rev-vdW-DF2 gives the band of the symmetric C-H stretch of CH3 bonded to N (the lower in wavenumber of 2 such; one mode per cell) at the reacting site after the step Hf(NEtMe)4 → Hf(NEtMe)3* + NEtMe* on bare buckled-dimer Ge(100)-p(2×2) surface (cell area 1.3 nm²) (remark: the product may have lower forms) a bond length averaged over the stretching bonds of 1.110 Å.
r2SCAN+rVV10 gives the band of the O-H stretch of weakly hydrogen-bonded OH bonded to Si and Sn (one mode per cell) at the reacting site after the step Sn-O-H* + HfCl4 → Sn-O-HfCl3* + HCl (earlier: SnCl4 binds at O-H and loses Cl as HCl, then H2O replaces the grafted group's Cl with OH, releasing HCl (three times)) on hydroxylated α-cristobalite SiO2(101) (single silanols, 4.9 OH/nm²) (cell area 1.6 nm²) (remark: the product may have lower forms) a bond length averaged over the stretching bonds of 0.981 Å, a Cartesian interatomic force constant along the bond of 42.1 eV/Å² and a hydrogen-bonding distance r(H···O) of 2.21 Å.
rev-vdW-DF2 predicts that the band of the C-O stretch of CO bonded to Ru (the lower in wavenumber of 2 such; one mode per cell) at the reacting site after the step Ru(chd)(CO)3 → Ru(chd)(CO)2* + CO (chd = 1,3-cyclohexadiene) on β-Si3N4(0001) with 6.0 NH2 and 6.0 NH per nm² (1.5 nm² cell) (remark: the product may have lower forms) has a bond length averaged over the stretching bonds of 1.172 Å.
rev-vdW-DF2 predicts that the band of the Al-O stretch of OH bonded to Al (one mode per cell) at the reacting site before the step O-H* + SiMe3(NMe2) → O-SiMe3* + HNMe2 on hydroxylated α-Al2O3(1-102) surface with 4.1 terminal and 4.1 bridging OH groups per nm² (cell area 1.2 nm²) has a bond length averaged over the stretching bonds of 1.806 Å.
rev-vdW-DF2 predicts that the band of the Si-H stretch of SiH bonded to three Si (one mode per cell) at the reacting site after the step AsH3(g) → AsH2* + H* (at an adatom and the nearest rest atom (bare Si and bare Si)) on clean Si(111)-2×2 with adatoms (1.5 nm² cell) (remark: the product may have lower forms) has a bond length averaged over the stretching bonds of 1.507 Å.
DFT (PBEsol) gives the band of the C-C stretch of CH bonded to two C and Ru (mixed with the skeletal bend at Ru bonded to two C and 9 Ru; bend of CH bonded to two C and Ru; the 3rd highest in wavenumber of 4 such; one mode per cell) at the reacting site after the step C5H5* → C5H4* + H* (earlier: Cp is adsorbed alone) on adsorbate-free Ru(0001) (cell area 1.0 nm²) (remark: the product may have lower forms) a bond length averaged over the stretching bonds of 1.467 Å.
rev-vdW-DF2 gives the band of the antisymmetric Hf-O stretch of O bonded to three Hf and W (mixed with the Hf-F stretch of F bonded to Hf and W; one mode per cell) at the reacting site after the step O-H* + WF6 → O-WF5* + HF on (-111) facet of monoclinic HfO2 hydroxylated to 2.3 terminal and 2.3 bridging OH sites per nm² (cell area 1.3 nm²) (remark: other bonds also changed, which the equation doesn't show; the product may have lower forms) a bond length averaged over the stretching bonds of 2.286 Å.
r2SCAN+rVV10 predicts that the band of the Al-O stretch of O bonded to Al and three Zn (mixed with the motion of the slab's own bonds; one mode per cell) at the reacting site before the step AlMe2* → AlMe* + Me* (earlier: AlMe3 monomer dissociates at its bond to Me) on clean amorphous InGaZnO4 surface (cell area 1.2 nm²) (remark: one small patch, and a learned potential made the glass) has a bond length averaged over the stretching bonds of 1.865 Å, a Cartesian interatomic force constant along the bond of 7.5 eV/Å² and a proportion of the band due to the named motion of 33 %.
DFT (PBEsol) gives the band of the antisymmetric N-C stretch of CH3 bonded to N (3 modes per cell) at the reacting site after the step O-H* + Hf(NMe2)4 → O-Hf(NMe2)3* + HNMe2 on hydroxylated MgO(111), with 13.1 bridging OH per nm² (cell area 0.9 nm²) (remark: the product may have lower forms) a bond length averaged over the stretching bonds of 1.443 Å.
DFT (PBEsol) predicts that the band of the C-H stretch of CH3 bonded to C (one mode per cell) at the reacting site after the step Pt(MeCp)Me3 → Pt(MeCp)Me2* + Me* on adsorbate-free Mo(110) (cell area 1.1 nm²) (remark: other bonds also changed, which the equation doesn't show; the product may have lower forms) has a bond length averaged over the stretching bonds of 1.106 Å.
DFT (PBEsol) predicts that the band of the antisymmetric C-H stretch of CH3 bonded to Si (the 2nd highest in wavenumber of 3 such; 2 modes per cell) at the reacting site after the step SiMe3(NMe2) → SiMe3* + NMe2* on clean GaN(10-10) (cell area 1.0 nm²) (remark: the product may have lower forms) has a bond length averaged over the stretching bonds of 1.105 Å.
DFT (PBEsol) gives the band of the antisymmetric C-H stretch of CH3 bonded to C (the highest in wavenumber of 3 such; 2 modes per cell) at the reacting site after the step ZnEt2 → ZnEt* + Et* on adsorbate-free Rh(111) (cell area 1.0 nm²) (remark: the product may have lower forms) a bond length averaged over the stretching bonds of 1.104 Å.
DFT (PBEsol) predicts that the band of the antisymmetric Mo-O stretch of O bonded to Ir and Mo (one mode per cell) at the reacting site after the step MoO2Cl2 → MoO2Cl* + Cl* on adsorbate-free Ir(111) (cell area 1.0 nm²) (remark: the product may have lower forms) has a bond length averaged over the stretching bonds of 1.774 Å.
rev-vdW-DF2 predicts that the band of the Al-N stretch of NH bonded to Al and Mo (mixed with the Mo-N stretch of NH bonded to Al and Mo; one mode per cell) at the reacting site after the step N-H* + MoO2Cl2 → N-MoO2Cl* + HCl on AlN(10-10), with one NH2 on each top Al and one H on each top N (0.9 nm² cell) (remark: the product may have lower forms) has a bond length averaged over the stretching bonds of 1.856 Å.
DFT (PBEsol) gives the band of the antisymmetric N-C stretch of CH3 bonded to N (3 modes per cell) at the reacting site after the step O-H* + Hf(NMe2)4 → O-Hf(NMe2)3* + HNMe2 on Si0.5Ge0.5(100), with OH on each dimer's Si and H on its Ge, on alternate sides of the row (1.2 nm² cell) (remark: one random arrangement of the alloy; the product may have lower forms) a bond length averaged over the stretching bonds of 1.444 Å.
DFT (PBEsol) predicts that the band of the antisymmetric La-O stretch of OH bonded to three La (mixed with the bend of OH bonded to three La; 2 modes per cell) at the reacting site after the step O-H* + MoO2Cl2 → O-MoO2Cl* + HCl on hydroxylated hexagonal La2O3(0001) with 10.0 × 10¹⁴ OH per cm² (cell area 1.2 nm²) (remark: one of several forms of this termination; the product may have lower forms) has a bond length averaged over the stretching bonds of 2.468 Å.